Simulation summary

[GGA-PBEsol] monoclinic Ag4Ba3S6Sr (Cm, monoclinic), keeping the Ba3SrAg4Se6 lattice (remark: without LO-TO splitting): maximum zone-center phonon frequency (no LO-TO splitting) = 236 cm^-1
[HSE] MoIr (P4/mmm), on the lattice of VIr (remark: without LO-TO splitting): maximum zone-center phonon frequency (no LO-TO splitting) = 225 cm^-1
[r²SCAN] Na6OTe2 (P-3m1): cell length a = 6.813 Å, c = 5.200 Å, mass per unit volume = 3.251 g/cm^3, ⟨d_NN⟩ = 2.488 Å
[LAK] Mn3Fe5 (R32) (remark: doubtful: it includes the strain energy of another functional's geometry): ΔH_mix from the Pm-3n end members Mn and Fe = -244.9 meV atom⁻¹
[GGA-PBEsol] tetragonal MgTe5Zn4 (I-4m2, tetragonal): directional harmonic mean hole mass ⟨1/m_h*⟩⁻¹ = 0.226 m0, isotropic shear modulus μ (Hill approximation) = 20.27 GPa, aggregate Young's modulus Y (VRH) = 53.15 GPa, C11 = 80.48 GPa, C12 = 22.30 GPa
[HSE03] cubic Al3Ge (Fm-3m, cubic): calculated energy gap = 0.00 eV
[HSE] orthorhombic AuClRb2 (Cmcm, orthorhombic): volume per atom = 38.0 A^3/atom
[optB86b-vdW] hexagonal Ga2O (P63mc, hexagonal): mean density of states in a window of roughly ±0.2 eV centred on E_F = 0.130 states/eV per atom
[PBEsol+SOC] tetragonal Ag2RhTi (I4/mmm, tetragonal), at 3 gigapascals: calculated energy gap = 0.00 eV
[MACE-MPA-0 (machine-learned potential)] tetragonal Hg3La4Zn (P4/mmm, tetragonal), at 8 gigapascals (remark: without LO-TO splitting): maximum zone-center phonon frequency (no LO-TO splitting) = 144 cm^-1
[r²SCAN] Si2CGe (P63mc): bulk resistivity at room temperature = 57.4 uOhm cm
[r²SCAN] Pb4SnTe5 (R-3m), -1% biaxial strain in the (0001) plane: strain component in the direction normal to (0001) = 1.004 %
[optB86b-vdW] hexagonal Ni5Ta (P-62m, hexagonal), -3% [0001] uniaxial strain: volume per atom = 11.5 A^3/atom
[r²SCAN] rhombohedral CdIn2O6Pb (R3, rhombohedral): volume per atom = 13.3 A^3/atom
[LDA] hexagonal STeTi (P-6m2, hexagonal), at 6 gigapascals: total magnetic moment per atom = 0.00 μB per atom
[PET-OMat-S (machine-learned potential)] monoclinic Cd3SeTe2 (C2/c, monoclinic): volume per atom = 27.6 A^3/atom